Simulation summary

We ran ωB97M-V//ωB97X-D3(BJ) on the dissociation of gas-phase AlH(NiPr<sub>2</sub>)⁺ into Al(NiPr<sub>2</sub>)⁺ and H (remark: not checked against measurements) and found that its dissociation energy at 0 K is 3.39 eV.